Pb3C2Ge (P3m1) by PET-OMAD-S (machine-learned potential) => shear modulus (Hill average) 19.62 GPa, Young's modulus (Hill average) 53.16 GPa, elastic constant C11 93.33 GPa, elastic constant C12 42.69 GPa, elastic constant C13 42.23 GPa, elastic constant C33 109.0 GPa